Calculated properties

alpha-diplatinum silicide by r2SCAN meta-GGA -> flat-surface solar absorptance 33 %, −Re(ε)/Im(ε) at a wavelength of 633 nm 0.36, reflectance R at λ = 633 nm 64 %, luminous transmittance in daylight (10 nm film) 27 %
2H-CdI2 [P-3m1] by optB86b-vdW -> heat of formation -0.57 eV atom⁻¹; vs expt.: formation enthalpy = -203 kJ/mol, or -0.701 eV/atom (CdI2 type)
CaMgSn [No. 129] by r2SCAN meta-GGA -> heat of formation -0.63 eV atom⁻¹
ScZrInN [No. 186] by r2SCAN meta-GGA -> heat of formation -1.31 eV atom⁻¹
ScRu2Si2 [Pbcm] by DFT (PBEsol) -> ρ_calc 7.00 g cm⁻³, total DOS at the Fermi energy 0.50 per eV per atom
Nb2Be2Al [P4/mbm] by r2SCAN meta-GGA -> net spin moment 0.00 μB per atom
La2Ni2Sn [No. 71] by r2SCAN meta-GGA -> average volume per atom 22.3 Å³ per atom
LiSb2O3I [No. 150] by r2SCAN+rVV10 -> average volume per atom 21.2 Å³ per atom